First-principles data

With r2SCAN+rVV10 with HSE06 band edges, we obtain for Pnnm CuSe2(010) on Immm RbO(011) (remark: this method failed a lab check: a barrier's change between two metals on one substrate) an n-SBH of 2.67 eV and a p-SBH of 0.831 eV. Calculations on Pnma SrGd2O4(100) contacted by Im-3m Mo(110) with r2SCAN+rVV10 with HSE06 band edges (remark: this method failed a lab check: a barrier's change between two metals on one substrate; 4f levels left out) yield an n-SBH of 2.32 eV and a p-SBH of 2.76 eV. With r2SCAN+rVV10, we obtain for a P6/mmm TaB2(10-11)/Fm-3m ZrO2(110) junction, coincidence cell 2 (remark: this method failed a lab check: work of separation) an ideal work of separation (W_sep) of 1.75 J/m2. Calculations on a Fm-3m SrSe(100)/P6_3/mmc MoTe2(0001) junction with r2SCAN+rVV10 yield an ideal work of separation (W_sep) of 0.346 J/m2, a smallest cross-interface atomic separation of 3.79 Å and an interfacial dipole of -0.207 eV.